DFT results

| Crystal | Space group | System | Functional | Remark | Result |
|---|---|---|---|---|---|
| Cd4 Hg1 S4 Te1 | Cm | ε_biax = +0.8% in the (001) plane | DFT (r2SCAN) | - | volume 27.4 Å³ per atom |
| Ba1 Ge7 P12 | R-3 | - | DFT (r2SCAN) | - | volume 21.8 Å³ per atom |
| TaTiNb5Pd | Immm | -1.2% uniaxial strain along [100] | BEEF-vdW | - | density of states within about 0.2 eV of the Fermi level 1.356 states/eV per atom; energy relative to the unstrained cell 0.912 meV/atom; uniaxial stress, positive in tension -1.507 GPa |
| Na2Cu2CrTe4 (sodium copper chromium telluride) | C2/m | - | hybrid DFT (HSE06) | - | magnetic moment 0.32 μB per atom |
| Sr-Zn-Au-Al compound SrZn2Au2Al2 | R-3m | - | PET-OMat-S (machine-learned potential) | - | lowest optical phonon at the zone centre (negative if imaginary) 28.21 cm⁻¹ |
| WAlO4 | Cmmm | - | hybrid DFT (HSE06) | doubtful: it includes the strain energy of another functional's geometry | formation energy -2.48 eV per atom |
| LaLuP2 (lanthanum lutetium phosphide) | R-3m | - | r2SCAN+rVV10 | - | density of states within about 0.2 eV of the Fermi level 0.074 states/eV per atom |
| NbCu3 | Pm-3m | on the lattice of NbRu3 | DFT (LDA) | - | mean Fermi velocity 1.894 10⁵ m/s; spin polarisation near the Fermi level -7.28 % |